Calculated properties

Q: What does binary-encounter-Bethe (BEB) theory on G0W0 levels//ωB97X-D3(BJ) give for gaseous CH (name: methylidyne) (remark: not checked against measurements)?
A: The total cross section for ionization by electron impact at 100 eV is 2.46 Å², the total cross section for ionization by electron impact at 200 eV is 1.92 Å², the total cross section for ionization by electron impact at 500 eV is 1.11 Å² and the total cross section for ionization by electron impact at 1000 eV is 0.669 Å².